Simulation summary

When Zr6In2H (Fm-3m) is calculated with r²SCAN, the dip position in the reflection spectrum is 450 nm and the reflectivity at the bottom of the spectral dip is 47 %.

We ran r²SCAN on tetragonal NbTa4Ge3 (I4/mcm) and found that its optical absorption per unit volume of a small spherical particle in water between 400 and 700 nm is 12 μm²/μm³ and its optical absorption per unit volume of a small spherical particle in water between 700 and 1350 nm is 4.5 μm²/μm³.

We ran r2SCAN+U on Fe3B7O13I (R3c) and found that its shear modulus is 89.0 GPa, its Young's modulus of elasticity is 223 GPa, its Poisson's ratio (μ) is 0.25, its density ρ is 4.16 g/cm^3, its bulk modulus is 150 GPa and its universal anisotropy index (5G_V/GR + KV/KR − 6) is 0.07.

When Ba2Zn2As2O (P63/mmc) is calculated with r²SCAN, the Vzz at the Zn nucleus is -0.107 ×10²¹ V/m², the EFG asymmetry parameter η at the Zn site is 0.00, the Zn NQCC (absolute value) is 0.317 MHz, the position of the highest-frequency peak in the zinc NQR spectrum is 0.095 MHz, the Vzz at the As nucleus is -14.6 ×10²¹ V/m² and the EFG asymmetry parameter η at the As site is 0.00.